## (2×1) phase of Cl-covered Si(001), reaction PH3(g) + Cl* → PH2* + HCl(g) (exchange with a surface group; the two bonds swap partners) at a surface Si atom, 2.36 nm² surface cell
transition-state theory on ωB97M-V//r2SCAN+rVV10 results
remark: not checked against measurements
common logarithm of the barrier-crossing frequency per free site, in s⁻¹, from the gas at 1 Torr and 400 °C: -5.3
common logarithm of the barrier-crossing frequency per free site, in s⁻¹, from the gas at 1 Torr and 600 °C: -3.5
common logarithm of the barrier-crossing frequency per free site, in s⁻¹, from the gas at 1 Torr and 800 °C: -2.3
common logarithm of the barrier-crossing frequency per free site, in s⁻¹, from the gas at 1 Torr and 1000 °C: -1.5

## amorphous SiO2 (4.1 F nm⁻²), ligand transfer F* + AlCl(CH3)2 → CH3* + AlFCl(CH3), which hands CH3 to a top Si atom (originally bonded to 3 O and 1 F), 1.45 nm² surface cell
transition-state theory on ωB97M-V//r2SCAN+rVV10 results
remark: r2SCAN+rVV10 missed its lab check on barriers; a higher saddle may lie on the way; one patch of a glass that a learned potential made
log10 of the gas-surface reaction rate per open site in s⁻¹ at 1 Torr and 150 °C, gas phase as the initial state: -7.8
log10 of the gas-surface reaction rate per open site in s⁻¹ at 1 Torr and 250 °C, gas phase as the initial state: -6.5
log10 of the gas-surface reaction rate per open site in s⁻¹ at 1 Torr and 350 °C, gas phase as the initial state: -5.5
common logarithm of the elementary-step rate constant in s⁻¹ at 150 °C, referenced to the adsorbed state: -4.8
common logarithm of the elementary-step rate constant in s⁻¹ at 250 °C, referenced to the adsorbed state: -1.7
common logarithm of the elementary-step rate constant in s⁻¹ at 350 °C, referenced to the adsorbed state: 0.3

## Cl-terminated Si0.5Ge0.5(001)-(2×1), pseudomorphically strained to Si (−2.0%), reaction H2(g) + Cl* → H* + HCl(g) (exchange with a surface group; the two bonds swap partners) at a surface Si atom, 2.36 nm² surface cell
transition-state theory on ωB97M-V//r2SCAN+rVV10 with a CCSD(T) cluster correction results
remark: not checked against measurements; one random arrangement of the alloy
common logarithm of the barrier-crossing frequency per free site, in s⁻¹, from the gas at 1 Torr and 400 °C: -11.8
common logarithm of the barrier-crossing frequency per free site, in s⁻¹, from the gas at 1 Torr and 600 °C: -8.1
common logarithm of the barrier-crossing frequency per free site, in s⁻¹, from the gas at 1 Torr and 800 °C: -5.8
common logarithm of the barrier-crossing frequency per free site, in s⁻¹, from the gas at 1 Torr and 1000 °C: -4.1